formula, space group, theory, result
CsSbO3, R-3, r2SCAN+rVV10, distance to the next valence band 0.00 eV
Ba₂Pd₃PtAs₄, P4̄m2, r2SCAN, "electrons per atom (filled shells, Ba 5p) 6.0; band centre from the Fermi level (filled shells, Ba 5p) -13.22 eV; electrons per atom (filled shells, Pd 4d) 9.3; band centre from the Fermi level (filled shells, Pd 4d) -3.25 eV; electrons per atom (filled shells, Pt 5d) 9.1; band centre from the Fermi level (filled shells, Pt 5d) -3.27 eV"
Ni₃Pt, I4/mmm, r2SCAN, plasma frequency 6.18 eV; rms Fermi velocity 3.85 ×10⁵ m/s; resistivity times mean free path 6.47 ×10⁻¹⁶ Ω m²; lowest plasma frequency 6.04 eV; highest plasma frequency 6.24 eV; resistivity times mean free path along best axis 6.25 ×10⁻¹⁶ Ω m²
C14H16Cl2GaNP2S2, P-1, r2SCAN+rVV10, field gradient Vzz (N) 5.88 ×10²¹ V/m²; field gradient's asymmetry (N) 0.68; quadrupole coupling size (N) 2.91 MHz; highest NQR line (N) 2.67 MHz; field gradient Vzz (Ga) 2.30 ×10²¹ V/m²; field gradient's asymmetry (Ga) 0.97
Cs₃Dy₃HfS₈, R3̄m, r2SCAN+rVV10, volume 29.3 Å³/atom
CsBeInI₄, P2₁/m, r2SCAN+rVV10, mean Bader charge (Cs) 0.83 e; mean Bader charge (Be) 1.62 e; mean Bader charge (In) 0.68 e; mean Bader charge (I) -0.78 e
Pd3Pt4In, C2/m, r2SCAN, states at the Fermi level 1.09 per eV per atom
HgCoF₂, R3̄m, r2SCAN+U+rVV10, magnetisation 0.50 T; spin polarisation at Fermi level -27 %